Simulation summary

When the Mössbauer hyperfine parameters of 121Sb in trigonal AlBiSbO<sub>6</sub> (#163) is calculated with r2SCAN, the Sb isomer shift δ (vs. InSb) is 8.07 mm/s, the quadrupole coupling eQV_zz at the Sb site is -2.46 mm/s, the principal EFG component V<sub>zz</sub> at the Sb site is 5.61 ×10²¹ V/m² and the η<sub>Q</sub>(Sb) is 0.00.